Calculated properties

r²SCANh gives Ba3NbBi3O in Pnma, orthorhombic a ΔHf of -1.37 eV atom⁻¹.

r²SCAN+rVV10 gives C3Sb4 in R-3m, rhombohedral a ΔHf of 0.05 eV atom⁻¹.

r²SCAN predicts that Hf3Si5 in Fdd2, orthorhombic has a ΔHf of -0.47 eV atom⁻¹.

r²SCAN+rVV10 predicts that Mn5AgAs2 in I4/mcm has a ΔHf of -0.13 eV atom⁻¹.

r²SCAN+U gives Mn4TiTc3O12 in R3c a ΔHf of -2.09 eV atom⁻¹.

r²SCAN+U predicts that V2SiO4 in Imma, orthorhombic has a ΔHf of -2.59 eV atom⁻¹.

r²SCAN+rVV10 predicts that ScCoNi3As4 in Pmm2, orthorhombic has a ΔHf of -0.49 eV atom⁻¹.

r²SCAN+rVV10 predicts that Ba2As in I4/mmm, tetragonal has a ΔHf of -1.08 eV atom⁻¹.

r²SCAN gives La2ScNiPt2C4 in Pmm2, orthorhombic a ΔHf of -0.53 eV atom⁻¹.

r²SCAN+rVV10 predicts that Bi2ZnZrO6 in P2_1/c, monoclinic has a ΔHf of -2.07 eV atom⁻¹.

r²SCAN predicts that Ag3O in P-3m1, trigonal has a ΔHf of 0.00 eV atom⁻¹.

r²SCAN predicts that boric oxide in P6_1, hexagonal has a ΔHf of -2.46 eV atom⁻¹. Measurements on B2O3 (α (hexagonal), P3121) find a formation enthalpy of -1272.8 kJ/mol (single crystal).

r²SCAN+U predicts that AlMo2(BO3)3 in P-3c1 has a ΔHf of -2.60 eV atom⁻¹.

r²SCAN+rVV10 gives MgSi2Se5 in C2/m, monoclinic a ΔHf of -0.71 eV atom⁻¹.

r²SCAN predicts that YMoAlC in P-1, triclinic has a ΔHf of -0.45 eV atom⁻¹.

r²SCAN gives LiMgGeOsO6 in Pnn2, orthorhombic a ΔHf of -1.88 eV atom⁻¹.

r²SCAN predicts that Na3TbHfO5 in P2/c has a ΔHf of -2.91 eV atom⁻¹.

r²SCAN+rVV10 predicts that Sr5Bi6NiO12Cl6 in Amm2, orthorhombic has a ΔHf of -2.12 eV atom⁻¹.

r²SCAN predicts that YMo2N3 in Immm, orthorhombic has a ΔHf of -0.92 eV atom⁻¹.

r²SCAN predicts that Ti3Ta3N5 in C2/m, monoclinic has a ΔHf of -1.51 eV atom⁻¹.

r²SCAN+rVV10 gives IrSF in R-3, rhombohedral a ΔHf of -0.97 eV atom⁻¹.

r²SCAN predicts that NdZr3Ta2 in P2_1/m, monoclinic has a ΔHf of 0.07 eV atom⁻¹.

r²SCAN+U predicts that perovskite CaCrO3 has a ΔHf of -2.64 eV atom⁻¹.

r²SCAN+rVV10 gives NiBTe3 in P-31c a ΔHf of -0.08 eV atom⁻¹.